Calculated properties

## bare α-Al2O3(0001), surface Al atom (bonded to 5 O; 1.5 Å below the adsorbate-free surface's top heavy atom) beside reacted SiI4 (split into I3Si (on Al and O) and I (on Al)), coverage 0.73 per nm²
r2SCAN ΔSCF on r2SCAN+rVV10 geometries results
remark: its lab check passed, but had no case like this; other products may be lower
core-level Al 2p3/2 binding-energy shift (relative to the substrate's own line): 0.37 eV
initial-state part of the Al 2p3/2 shift (relative to the substrate's own line): 0.23 eV
final-state (screening) part of the Al 2p3/2 shift (relative to the substrate's own line): 0.14 eV